First-principles data

compound & symmetry & theory & remark & result \\
\hline
orthorhombic MgZn3STeSe2 & Pmm2, No. 25 & MGGAC & doubtful & m_h* (harmonic average over directions) 0.625 mₑ \\
Hf2SnSiO8 & Cmm2 & mTASK & - & m_h* (harmonic average over directions) 1.976 mₑ \\
orthorhombic Li4Br2IClF4 & Amm2, No. 38 & DFT-PBEsol & doubtful & m_h* (harmonic average over directions) 1.012 mₑ \\
Ga7PAs6 & I-4m2 & DFT-PBEsol & - & m_h* (harmonic average over directions) 0.089 mₑ \\
orthorhombic BaPb2O3 & Imma, No. 74 & DFT-r2SCAN & - & m_h* (harmonic average over directions) 0.756 mₑ \\
In4AlAs4Sb & R3m & DFT-r2SCAN & doubtful: the gap is so narrow that the bands may be inverted & m_h* (harmonic average over directions) 0.059 mₑ \\
Pb2CdO2I2 & C2/m & r²SCAN+rVV10 & - & m_h* (harmonic average over directions) 1.074 mₑ; highest zone-center phonon frequency of the computed cell 427.2 cm⁻¹ \\
RaSnCl3F3 & P1 & r²SCAN+SOC & doubtful & m_h* (harmonic average over directions) 5.777 mₑ \\
half-Heusler ZrRuTe & - & TASK & doubtful & m_h* (harmonic average over directions) 0.705 mₑ \\
Sc2ZnSiO6 & R3 & DFT-PBEsol & - & m_h* (harmonic average over directions) 1.333 mₑ; Voigt–Reuss–Hill shear modulus 69.92 GPa; Hill Young's modulus E_H 174.9 GPa; c11 334.9 GPa; c12 154.4 GPa \\
monoclinic HfPt2S3Se3 & Cm, No. 8 & vdW-DF3-opt2 & - & m_h* (harmonic average over directions) 0.314 mₑ \\
CsPb2F5 & I4/mmm & DFT-r2SCAN & - & m_h* (harmonic average over directions) 0.884 mₑ \\
Ca5Au2O8 & I4/mmm & DFT-r2SCAN & - & m_h* (harmonic average over directions) 1.598 mₑ \\
triclinic CaZrSiGeO7 & P1, No. 1 & DFT-r2SCAN & doubtful & m_h* (harmonic average over directions) 3.171 mₑ \\
monoclinic BeMg3Te4 & Cm, No. 8 & AM05 & - & m_h* (harmonic average over directions) 0.406 mₑ \\
InGa2Al2N5 & Imm2 & DFT-r2SCAN & - & m_h* (harmonic average over directions) 0.580 mₑ \\
orthorhombic InGaBP3 & Imm2, No. 44 & DFT-PBEsol & doubtful: the gap is so narrow that the bands may be inverted & m_h* (harmonic average over directions) 0.206 mₑ \\
orthorhombic Ag2SiSe2Te & Cmc21, No. 36 & DFT-PBEsol & doubtful & m_h* (harmonic average over directions) 0.526 mₑ \\
orthorhombic BaLaAuS2Se & Cmcm, No. 63 & DFT-r2SCAN & - & m_h* (harmonic average over directions) 0.658 mₑ \\
rhombohedral Pb4Mg3Se2Te5 & R3m, No. 160 & DFT-PBEsol & - & m_h* (harmonic average over directions) 0.846 mₑ \\
tetragonal RbCsMgBrCl3 & I4mm, No. 107 & DFT-r2SCAN & doubtful & m_h* (harmonic average over directions) 3.051 mₑ \\
FrRb2Ag3Bi2 & R-3m & DFT-PBEsol & - & m_h* (harmonic average over directions) 0.502 mₑ; Voigt–Reuss–Hill shear modulus 9.53 GPa; Hill Young's modulus E_H 24.36 GPa; c11 30.10 GPa; c12 11.99 GPa \\
tetragonal Zn4Se3Te & I-42m, No. 121 & r²SCAN+D4 & - & m_h* (harmonic average over directions) 0.267 mₑ \\
monoclinic Li2PbCl4 & C2/m, No. 12 & DFT-r2SCAN & - & m_h* (harmonic average over directions) 1.474 mₑ \\
monoclinic Sr4SeS5 & Cm, No. 8 & DFT-PBEsol & - & m_h* (harmonic average over directions) 0.445 mₑ; Voigt–Reuss–Hill shear modulus 18.78 GPa; Hill Young's modulus E_H 49.48 GPa; polycrystalline Poisson's ratio ν (Hill average) 0.317; polycrystalline longitudinal sound velocity 4.238 km s⁻¹ \\
tetragonal CdCN2 & I-4m2, No. 119 & DFT (LDA) & - & m_h* (harmonic average over directions) 0.853 mₑ; c11 87.16 GPa; c12 30.68 GPa; c13 86.04 GPa; c33 232.8 GPa \\
orthorhombic MgBe3Se3Te & Pmm2, No. 25 & DFT-PBEsol & - & m_h* (harmonic average over directions) 0.413 mₑ; Voigt–Reuss–Hill shear modulus 33.70 GPa; Hill Young's modulus E_H 86.15 GPa; polycrystalline Poisson's ratio ν (Hill average) 0.278; polycrystalline longitudinal sound velocity 5.075 km s⁻¹ \\
Sr4PbTe5 & I4/m & SOGGA11 & doubtful & m_h* (harmonic average over directions) 0.438 mₑ \\
cubic KMgRhH6 & F-43m, No. 216 & mBEEF & doubtful & m_h* (harmonic average over directions) 2.200 mₑ \\
cubic Li6PO5F & F-43m, No. 216 & SOGGA & doubtful & m_h* (harmonic average over directions) 3.722 mₑ \\
rhombohedral NaKH2 & R3m, No. 160 & DFT-PBEsol & - & m_h* (harmonic average over directions) 1.167 mₑ \\
monoclinic HgZn5S4Te2 & Cm, No. 8 & r²SCAN+rVV10 & doubtful & m_h* (harmonic average over directions) 0.360 mₑ \\